Computed values

ωB97M-V/SMD//B3LYP-D4 predicts that the Si–Ge oxidation reaction between HO2⁻ and the SiH2F–GeH3 molecular cluster model of SiGe in aqueous solution (3 more waters included explicitly, 1 mol dm⁻³ etchant, oxidation proceeds stepwise) (remark: this method missed its lab check; no saddle was found, so a constrained structure stands in for it) has an electronic energy of the first transition state relative to the separated reactants (Si-O forms) of -23.3 kJ/mol.

transition-state theory with Eckart tunneling on ωB97M-V//ωB97X-D3(BJ) predicts that the gas-phase abstraction Mo(N(CH3)2)4 + H → Mo(CH3NCH2)(N(CH3)2)3 + H2 (remark: not checked against measurements; in ωB97M-V at 300 °C it's limited by collisions, so only an upper bound; part of the path wasn't followed, so the barrier may be higher; overstated, as the saddle lies below the reactants) has a log10 of the rate constant in cm³ molecule⁻¹ s⁻¹ (100 °C, high-pressure limit) of -8.7, a log10 of the rate constant in cm³ molecule⁻¹ s⁻¹ (200 °C, high-pressure limit) of -8.6, a log10 of the rate constant in cm³ molecule⁻¹ s⁻¹ (300 °C, high-pressure limit) of -8.6 and a log10 of the rate constant in cm³ molecule⁻¹ s⁻¹ (400 °C, high-pressure limit) of -8.6.